DFT (r2SCAN) predicts that an interstitial Pt atom in polar orthorhombic zirconia (remark: the guest may have taken a host atom's site; this charge state isn't settled) has a nearest-neighbour Pt–O distance, charge state -2 of 2.35 Å.
hybrid DFT (HSE06) gives an interstitial Pt atom in rutile titanium dioxide (remark: this charge state isn't settled) a nearest-neighbour Pt–O distance, charge state +4 of 1.95 Å and a nearest-neighbour Pt–O distance, charge state +2 of 1.96 Å.